Simulation summary

Crystal, Symmetry, System, Functional, Remark, "Distance from the Pd atom to its nearest neighbour, Al (charge +2) [Å]"
zinc-blende AlP, F-43m, interstitial Pd, DFT-r2SCAN, this charge state isn't settled, 2.53